r²SCAN+D3(BJ)-ATM run on Ga7As5Sb2 in #44 finished: computed widest gap near the Fermi level = 0.312 eV, computed gap between filled and empty levels = 0.312 eV
HISS run on Ir2Si in #62, gold substituting for silicon (Au_{Si}), substituted fraction x = 1/8 finished: density of states within about 0.4 eV of the Fermi level = 0.271 states/eV per atom